Simulation summary

## TiTaNbAl5 (P4/mmm)
hybrid DFT (HSE06) results
wavenumber of the lowest-lying optical phonon at the Brillouin zone centre (negative if imaginary): 139.8 cm^-1

## Ga₂MnSn₆ (P-62m, #189)
MACE-MPA-0 (machine-learned potential) results
remark: not the ground state
wavenumber of the lowest-lying optical phonon at the Brillouin zone centre (negative if imaginary): 30.49 cm^-1

## FeB-type SiTi, -0.8% biaxial strain parallel to (100)
hybrid DFT (HSE06) results
wavenumber of the lowest-lying optical phonon at the Brillouin zone centre (negative if imaginary): 179.0 cm^-1

## C₄HfNbSi₂ (P3m1, #156), -2.25% biaxial strain parallel to (0001)
MACE-MPA-0 (machine-learned potential) results
wavenumber of the lowest-lying optical phonon at the Brillouin zone centre (negative if imaginary): 25.53 cm^-1